Calculated properties

In6N2P3As [P3m1] / PBEsol / enthalpy of formation: 0.0 eV atom⁻¹